## Ba2SrBi2 (P4/mbm)
r2SCAN+rVV10 results
real part of the dielectric function at 633 nm: 13
imaginary part of the dielectric function at 633 nm: 7.0

## La$_{9}$In$_{5}$S$_{21}$ (R3)
r2SCAN shifted to the HSE06 gap results
refractive index at 589 nm (E ⊥ c): 2.68
refractive index along the c axis at 589 nm: 2.67

## BaPdWO$_{6}$ (P312)
r2SCAN results
bulk elastic modulus: 97 GPa

## BaSrLa$_{2}$Se$_{4}$ (P2/m)
r2SCAN+rVV10 results
minimum La–Se interatomic distance: 3.03 Å
minimum Sr–Se interatomic distance: 3.14 Å
minimum Ba–Se interatomic distance: 3.20 Å